## Ba2SrZr2SnO9 [P-3m1]
PBEsol results
volume: 14 Å³ per atom

## Pb2SeS [P4/mmm], +1.5% biaxial strain in the (001) plane, other dimensions held
r2SCAN results
mean distance to the nearest neighbour: 3.039 Å
shortest distance from S to its first shell of neighbours: 3.039 Å
longest distance from S to its first shell of neighbours: 3.087 Å

## Ag1 K1 O2 [C2/m, #12]
PBEsol results
volume: 16 Å³ per atom

## NpCuS2 [P21/c]
OFR2 results
largest spin moment on one atom: 3.784 μB

## Fe7 Ti2 [Fmmm, #69]
PET-OMat-S (machine-learned potential) results
energy of formation: -0.2 eV per atom

## Co2 Si2 Ta1 [I4/mmm, #139], (100) in-plane biaxial strain of +2.4%
HSE06 results
calculated band gap: 0.0 eV

## ordered Ga0.625Al0.375Te0.375Se0.625 [P3m1, #156], pressure: 2 GPa
HSE06+D3 results
mean electron mass: 0.45 electron masses

## Ag2 Ba1 Ge1 S3 Se1 [P21, #4], -3% biaxial strain parallel to (100), zero out-of-plane strain
HSE06 results
calculated band gap: 1.6 eV

## Al1 Bi1 Br6 [R-3, #148]
RPA@r2SCAN results
energy of formation: -1.1 eV per atom

## Bi1 Cr2 Te6 [P-31m, #162]
HSEsol results
calculated band gap: 0.0 eV

## As1 F1 O1 [Cc, #9], pressure: 2 GPa
MACE-MPA-0+D3(BJ) (machine-learned potential) results
remark: doubtful: it relaxed to a cell whose proportions differ from the given one's by over 8%
volume: 16 Å³ per atom

## ordered TaMo0.5W0.5SiC3 [Cm, #8]
SevenNet-l3i5 (machine-learned potential) results
volume: 13 Å³ per atom